Task: estimate the RPBE result for diffusion of the pair of substitutional Mo and a vacancy on Al sites along the Σ5 (310)[001] symmetric tilt grain boundary in L12 Al3Sc (remark: not checked against measurements).
Answer: defect formation energy at the boundary minus that of the same defect in bulk Al3Sc -2.29 eV

Task: estimate the optB86b-vdW on r²SCAN geometries result for diffusion of interstitial Ge in Ir1 O2 in P4_2/mnm (remark: not checked against measurements).
Answer: energy barrier for migration parallel to [001] 1.16 eV, upper bound on the 3D migration barrier 1.88 eV and transition-state solution energy of Ge, highest saddle, vs. elemental bulk Ge 4.48 eV

Task: estimate the optB88-vdW on rev-vdW-DF2 geometries result for an ordered monolayer of the sulfonic acid C10H5F17O3S (R-SO3H → RSO3* + H*, R = 1H,1H,2H,2H-perfluorodecyl, H* on a surface anion) on (001) face of bare monoclinic HfO2 (remark: this kind of calculation missed its lab check; at one density or more, includes a rearrangement of the surface).
Answer: grafting density giving the lowest per-molecule energy (of 1.9, 2.53 and 3.79) 1.90 molecules/nm²

Task: estimate the HISS result for C incorporated on the Si sublattice in β-Si3N4 (total magnetic moment 0 μB for q = 0 and 1 μB for q = -1) (remark: one charge is never the lowest (negative U); such values missed their lab check).
Answer: full width at half maximum of the emission band at 0 K for hole capture at charge -1 0.47 eV

Task: estimate the DFT (LDA) result for a bilayer of HfSSe (S-Hf-Se from the bottom) on GaSe midway between AbbA BcA and AbbA CaB stacking (anion positions in capital letters, lowest plane first, strained to remove the lattice mismatch) (remark: not checked against measurements).
Answer: ΔE_stack (reference: AbbA BcA) 21.51 meV per unit cell, interlayer gap Δz between the interfacial atomic planes 3.113 Å and electrostatic potential jump from the vacuum below to the vacuum above -100.0 mV

Q: What does r²SCAN on r²SCAN+rVV10 geometries give for a free-standing (111) film of 6 cation layers cut from polar orthorhombic (Pca21) Hf0.5Zr0.5O2 (polar axis c, Hf and Zr in alternate planes, with 1 × (OH⁻ added on the positive face and H⁺ added on the negative face), doped with 1 La for Hf and 1 interstitial H per 45 Å² cell, dopants in the outermost cation layer at the polarization's positive face) (remark: not checked against measurements; sensitive to the arrangement of H)?
A: The change in the vacuum level difference across the slab relative to the undoped slab (positively polarised face minus negatively polarised face) is -0.71 eV.

Q: What does HISS give for an O vacancy with added Cl near the interface of SiO2 on Si3N4 (0.2 Å into the amorphous Si3N4 from interface 1) (remark: one site in one model; the defect moves or rebonds away from this site; the same calculation in HSE06 missed its lab check)?
A: The +1/-1 CTL referenced to the VBM of amorphous Si3N4 is 2.52 eV.

Task: estimate the DFT (r2SCAN) result for an Ni atom inserted into amorphous AlN (defect charge +1, EF at mid-gap, mean over cells (lowest-energy site in each)) (remark: not checked against measurements; a learned potential made the glass).
Answer: solution energy with bulk nickel as the reference state 1.33 eV and incorporation energy relative to an isolated Ni atom -3.26 eV